Formula & Space group & System & Functional & Minimum pitch between two waveguides at 1310 nm [nm] \\
\hline
triclinic S48 Sb17 Sc15 & P1 & gap: HSE06, wavelength: 1310, height: 262 & MPB, on r2SCAN with the gap of HSE06 & 968 \\
triclinic La1 Mg5 S11 Sb9 Se9 & P1 & - & MPB, on r2SCAN with the gap of HSE06 & 1090 \\
tetragonal Al4 Cu4 P12 Se4 Si7 & P$\bar{4}$ & - & MPB, on r2SCAN with the gap of HSE06 & 1026 \\
r-boron monosulfide & - & - & MPB, on r2SCAN+rVV10 with the gap of HSE06 & 1361 \\